{"formula": "ZnAu2O4", "sg": "I41/amd", "xc": "r²SCAN", "crystallographic density Dx [g/cm³]": 8.76, "decomposition energy ΔEd (compound minus competing phases) [meV/atom]": 91, "cohesive energy of the solid [eV/atom]": 3.29}
{"formula": "AuVO4", "sg": "C2/c", "xc": "r²SCAN", "crystallographic density Dx [g/cm³]": 5.56, "decomposition energy ΔEd (compound minus competing phases) [meV/atom]": 27, "cohesive energy of the solid [eV/atom]": 4.72}
{"formula": "ordered LiY7Sn0.5Si7.5", "sg": "Pmm2", "xc": "r²SCAN", "crystallographic density Dx [g/cm³]": 4.27, "decomposition energy ΔEd (compound minus competing phases) [meV/atom]": 43, "cohesive energy of the solid [eV/atom]": 4.98, "density of states at the Fermi level [per eV per atom]": 0.45}
{"formula": "Mn4ZnC2", "sg": "Pnma", "xc": "r²SCAN", "crystallographic density Dx [g/cm³]": 6.83, "decomposition energy ΔEd (compound minus competing phases) [meV/atom]": 60, "cohesive energy of the solid [eV/atom]": 4.27, "density of states at the Fermi level [per eV per atom]": 0.32}
{"formula": "Na2ZnSiTe4", "sg": "I-4", "xc": "r²SCAN+rVV10", "crystallographic density Dx [g/cm³]": 4.23, "cohesive energy of the solid [eV/atom]": 2.93}
{"formula": "BaAuC6", "sg": "R-3m", "xc": "r²SCAN+rVV10", "crystallographic density Dx [g/cm³]": 5.83, "decomposition energy ΔEd (compound minus competing phases) [meV/atom]": 0, "cohesive energy of the solid [eV/atom]": 6.76, "density of states at the Fermi level [per eV per atom]": 0.25}
{"formula": "KTi8Al2Bi2N3", "sg": "P4/mmm", "xc": "r²SCAN", "crystallographic density Dx [g/cm³]": 5.41, "decomposition energy ΔEd (compound minus competing phases) [meV/atom]": 84, "cohesive energy of the solid [eV/atom]": 4.98, "density of states at the Fermi level [per eV per atom]": 0.48}
{"formula": "NaBi2Te4", "sg": "R-3m", "xc": "r²SCAN+rVV10", "crystallographic density Dx [g/cm³]": 6.84, "cohesive energy of the solid [eV/atom]": 2.70, "density of states at the Fermi level [per eV per atom]": 0.646}